Simulation summary

With HSE06 on r2SCAN geometries, we obtain for an O atom (bonded to 1 In, 2 Ga and 1 Zn at 1.86 to 2.20 Å) in amorphous mixed oxide of indium, gallium and zinc in the atomic proportions 1:3:2 (quenched structure 2, no defects) (remark: such values missed their lab check; a learned potential made the glass) an oxygen-17 quadrupolar coupling C_Q of -3.32 MHz.
Calculations on the reaction Si(nBu)(OH)3 → Si(nBu)(OH)2* + OH* (Si(nBu)(OH)3 = butyltrihydroxysilane) on clean Ru(0001) (simulation cell cross-section 1.01 nm²) with r2SCAN+rVV10 yield a QTAIM charge of the reacting Si atom at the transition state of 2.43 e and a QTAIM charge of the reacting O atom at the transition state of -1.19 e.